DFT results

compound	space group	system	method	result
Ta2NbN3	Amm2	C at the N position (C_N) (next to 2 Nb and 4 Ta), substitution level 1/15	DFT-r2SCAN	density of states within about 0.4 eV of the Fermi level 0.223 states/eV per atom
C54 TiSi2	Fddd	under -3% of biaxial strain in the (010) plane	DFT-PBE	density of states within about 0.4 eV of the Fermi level 0.348 states/eV per atom
HfTiCSi	Pmn21	O at the C position (O_C), 25% O doping	DFT-PBEsol	density of states within about 0.4 eV of the Fermi level 0.489 states/eV per atom
C15 HfV2	Fd-3m	Ta substituting for Hf, 1 in 8	SCAN	density of states within about 0.4 eV of the Fermi level 1.913 states/eV per atom
InGa3PBi2Sb	Cm	-	DFT-PBEsol	density of states within about 0.4 eV of the Fermi level 0.124 states/eV per atom
anti-rutile dititanium nitride	-	neutral N interstitial (N_i), 24 atoms per supercell	DFT (LDA)	density of states within about 0.4 eV of the Fermi level 0.467 states/eV per atom
Ru2Br3I3	Amm2	-	PBE+D2	density of states within about 0.4 eV of the Fermi level 0.639 states/eV per atom
GaAlNAs	P3m1	-	DFT-PBE	density of states within about 0.4 eV of the Fermi level 0.138 states/eV per atom
CdB4Sn	Pmmm	-	r2SCAN+D3(BJ)	density of states within about 0.4 eV of the Fermi level 0.242 states/eV per atom
pyrite-type iridium oxide	-	Ga at the Ir position (Ga_Ir), substitution level 1/8	DFT-PBEsol	density of states within about 0.4 eV of the Fermi level 0.571 states/eV per atom
RuO2	P42/mnm	F substituting for O, 1 in 16	DFT-PBEsol	density of states within about 0.4 eV of the Fermi level 0.622 states/eV per atom
ScVS2Se2	P3m1	-	DFT-r2SCAN	density of states within about 0.4 eV of the Fermi level 0.318 states/eV per atom; spin polarisation near the Fermi level 12.25 %; largest spin moment on one atom 0.942 μB